Computed values

Ga2AlSc2YN6 (space group Pmm2) / PET-OMAD-S (machine-learned potential) (remark: doubtful: the cell and its end members may not have kept one structure) / mixing enthalpy with respect to Pmm2 YSc3Ga2N6 and Pmm2 YAl3Ga2N6 18.74 meV atom⁻¹